Computed values

| compound | symmetry | case | theory | remark | result | expt. |
|---|---|---|---|---|---|---|
| ordered GaP$_{0.5}$As$_{0.5}$ | P3m1, no. 156 | (11$\bar{2}$0) slab, 5.9 Å film | PBEsol | - | ionization energy 5.46 eV | - |
| ordered InSe$_{0.75}$S$_{0.25}$ | Cm, no. 8 | two-dimensional structure, 1 layer | PBE+D3(BJ) | doubtful | hole effective mass (harmonic mean over directions) 6.268 m₀ | - |
| Cs2ZrI6 | Fm-3m | (111) surface, 6.7 Å film | MACE-MPA-0 (machine-learned potential) | - | surface energy γ 0.03 J/m^2 | - |
| metacinnabar (HgS) | - | - | PBEsol | - | lattice parameter a 5.883 angstrom; calculated density 7.588 g/cm³; avg. NN distance r$_{NN}$ 2.548 angstrom; mean bond length at the S site for 4-fold coordination 2.548 angstrom | a = 5.85 Å (cF8), density 7730 kg/m³ (β, 298 K) |